First-principles data

Within N12, TiSiO4 (Cmmm) (on the lattice of SnSiO4) is found to have a calculated direct band gap of 0.991 eV.
SrNiCu2 (R3m) was studied in GGA-PBEsol, where its mean ρ_0 × λ over crystal directions equals 13.67 10⁻¹⁶ Ω m², its basal-plane ρλ equals 11.24 10⁻¹⁶ Ω m², its ρ × λ parallel to the c axis equals 24.05 10⁻¹⁶ Ω m², its VRH Poisson's ratio equals 0.304, its polycrystalline P-wave velocity equals 4.252 km/s and its shear sound speed (polycrystalline) equals 2.255 km/s.